a single Rh atom adsorbed on Au(111) was studied in transition-state theory on r2SCAN+rVV10 (remark: this method missed its lab check on barriers; functionals disagree on its spin), where its adatom hop rate per path along the easy diffusion direction at 25 °C equals 4.1e+10 s⁻¹ and its adatom hop rate per path along the easy diffusion direction at 100 °C equals 9.4e+10 s⁻¹. Within rev-vdW-DF2, I-precovered Mo(110) (5.3 I per nm²) with adsorbed Al(CH₃)₃ (A = 1.12 nm²) is found to have a net QTAIM charge on the adsorbate of -0.05 e, a ΔΦ_ads of 0.32 eV and a highest-frequency harmonic mode of the adsorbate of 2999 cm-1. Within LDA on r2SCAN+rVV10 geometries, a missing O atom at the (010) 180° domain wall of ferroelectric orthorhombic Hf₀.₅Zr₀.₅O₂ (space group Pca2₁) (with the tetragonal pattern kept and the polar layers in register, cations ordered in planes that alternate along c, at -1% biaxial strain across the polar axis, charge 0, defect at (0.25, 0.75, 0.25) of the non-polar parent's cell, 3-fold O site, one defect per 53 Å² of wall) (remark: not checked against measurements) is found to have an absolute energy difference between the two domains of 0.003 eV. Within DFT (r2SCAN), the Be–Te complex (Be_{Al}–Te_{As}) in B3 AlAs (most stable geometry for each charge state) (remark: not checked against measurements) is found to have a P_min (q = 0), lowest principal value of the elastic dipole tensor Pij (P > 0 for expansion) of -0.2 eV, an intermediate eigenvalue of the elastic dipole tensor in charge state 0 (positive for lattice expansion) of -0.2 eV and a largest principal value of the elastic dipole tensor in charge state 0 (positive for lattice expansion) of 0.4 eV.